Computed values

Within r2SCAN, Ca1 P2 Sn1 (P3m1) is found to have a net magnetic moment of 0.00 μB/atom.
Within HSE06, K1 Nb3 O12 Th2 (Cmc21) is found to have a theoretical band gap of 4.50 eV.
Within r2SCAN, Ti36Al20N21 (P-3m1) is found to have a density of 4.33 g/cm³, an energy above competing phases of 25 meV/atom, a cohesive energy of 5.74 eV/atom and a states at Fermi level of 0.37 per eV per atom.
cattierite (CoS2) was studied in r2SCAN, where its density equals 4.84 g/cm³, its energy above competing phases equals -29 meV/atom, its cohesive energy equals 4.01 eV/atom and its states at Fermi level equals 0.32 per eV per atom. When CoS2 (Pa-3) is measured, the density is 4.8 g/cm³ (cattierite, calculated from X-ray cell).